Nb₂Mo₅ [C2/m] was studied in MACE-MPA-0 (machine-learned potential), where its polycrystalline shear modulus in the Voigt-Reuss-Hill approximation equals 101.0 GPa, its Hill-averaged Young's modulus equals 271.3 GPa, its Poisson's ratio νH in the Hill approximation equals 0.343, its longitudinal wave speed cL in a polycrystal equals 6.608 km s⁻¹, its transverse wave speed cT in a polycrystalline solid equals 3.232 km s⁻¹ and its θD^el equals 426.1 K.
Within HSE, NbMn3Te4 [P-43m] is found to have a calculated band gap of 0.0 eV.
Measurements on Mg2SiO4 (β, Imma) at ambient pressure find a refractive index of 1.702 (polycrystal, at 589 nm, mean index, very fine-grained pseudo-isotropic sample). wadsleyite (Mg₂SiO₄) [Imma] (10 GPa) was studied in r2SCANh, where its E_onset (α = 10 μm⁻¹) equals 8.409 eV, its optical reflectivity at a wavelength of 589 nm equals 5.806 %, its real part of the complex refractive index at 589 nm equals 1.635, its extinction coefficient at 589 nm equals 0.000, its real part of the complex refractive index at 193 nm equals 1.775 and its extinction coefficient at 193 nm equals 0.000.
AlYCu₂ [Fm-3m] was studied in PET-OMAD-S (machine-learned potential), where its heat of formation equals -0.4 eV atom⁻¹.
Ti₅Ta [P-62m] (+1.2% [0001] uniaxial strain) was studied in HSE, where its density of states within about 0.2 eV of the Fermi energy equals 0.979 states/eV per atom, its E(ε) − E(0) equals 1.742 meV/atom and its uniaxial normal stress (compression negative) equals 2.660 GPa.
ordered Cd₀.₇₅Hg₀.₂₅S₀.₅Se₀.₅ [R3m] ((11-20)-plane biaxial strain: -0.8%) was studied in HSE, where its calculated band gap equals 1.2 eV.
Within v2-sregTM, ordered CoSi₀.₅Ge₀.₅ [P2₁] is found to have a calculated band gap of 0.0 eV.
Within PET-OMat-S (machine-learned potential), In₃Al₂N₃P₂ [Cm] is found to have a heat of formation of -0.3 eV atom⁻¹.